First-principles data

| formula | system | functional | remark | result |
|---|---|---|---|---|
| α-quartz silica | F–Al complex (F_i–Al_Si), lowest formation energy configuration for each q | HSE06 | the pair may not be bound; not checked against measurements | relaxation volume ΔV_rel of the -2 charge state, Fermi energy at the valence band edge 39.3 Å^3; relaxation volume (charge state -2, electron reservoir at the CBM) 5.6 Å^3; ∂E^f/∂ε_biax, (001) plane, tensile ε > 0, q = -2, EF = VBM -145 meV/%; minimum ∂E_form/∂ε over orientations, uniaxial tension along [100] with lateral relaxation, charge state -2, Fermi level at Ev -96 meV/%; formation energy change per unit tensile strain under [100] uniaxial stress, highest value over orientations, q = -2, EF at the valence band maximum -54 meV/% |
| hydroxylated monoclinic HfO2(001), with 7.6 bridging OH per nm² | band of the Hf-O stretch of O bonded to three Hf (mixed with the antisymmetric Hf-O stretch of OH bonded to two Hf; antisymmetric Hf-O stretch of O bonded to three Hf; the higher in wavenumber of 2 such; one mode per cell) at the reacting site after the step O-H* + O-HfCl3* → (O)2HfCl2* + HCl (earlier: HfCl4 binds at O-H and loses Cl as HCl; one surface proton had also moved), 1.1 nm² cell | rev-vdW-DF2 | such values missed their lab check in r2SCAN+rVV10; the product may have lower forms; less sure, as it couples to atoms that were held | vibrational frequency in the harmonic approximation 437 1/cm |